Simulation summary

PBE+D2 run on RuCoPdNi [Pmmm] (remark: doubtful: it includes the strain energy of another functional's geometry) finished: E_f = 0.23 eV/atom
PET-OMat-S (machine-learned potential) run on TiTaSi2 [Pmm2] finished: E_f = -0.38 eV/atom
PET-OMat-S (machine-learned potential) run on rhombohedral Al4Pb [R-3m] finished: E_f = 0.20 eV/atom
DFT-PBE run on Ag2In4Sn [I4mm] (remark: doubtful: it includes the strain energy of another functional's geometry) finished: E_f = 0.05 eV/atom
PBE+D3(BJ) run on trigonal GaTlSeTe [P-3m1] finished: E_f = -0.21 eV/atom
DFT (LDA) run on monoclinic Ni3PdGe4 [Pm] (remark: doubtful: it includes the strain energy of another functional's geometry) finished: E_f = -0.39 eV/atom
rSCAN run on rhombohedral silver hydrogen difluoride (AgHF2) [R-3m] (remark: doubtful: it includes the strain energy of another functional's geometry) finished: E_f = -1.41 eV/atom
PET-MAD-S 1.6 (machine-learned potential) run on orthorhombic Ti3W4Ta [Cmmm] finished: E_f = -0.03 eV/atom
PBE+D3(BJ) run on monoclinic Ta2N2PF [Pc] finished: E_f = -1.22 eV/atom
MACE-MPA-0 (machine-learned potential) run on trigonal bismuth scandium oxide (BiScO3) [P3m1] finished: E_f = -2.37 eV/atom
DFT (LDA) run on W3AlC2 [P63/mmc] (remark: doubtful: it includes the strain energy of another functional's geometry) finished: E_f = 0.08 eV/atom
MACE-MPA-0+D3(BJ) (machine-learned potential) run on tetragonal Ti2SrCaO6 [P4/mmm] finished: E_f = -3.35 eV/atom